First-principles data

crystal, space group, theory, lattice parameter a [angstrom], cell length b [angstrom], unit-cell edge length c [angstrom], ρ_calc [g cm⁻³], mean nearest-neighbour distance [angstrom], conventional unit cell angle β [degrees]
HfSeTe, P2/m, PBE+D3(BJ), 6.436, 3.790, 6.554, 8.005, 2.735, 92.11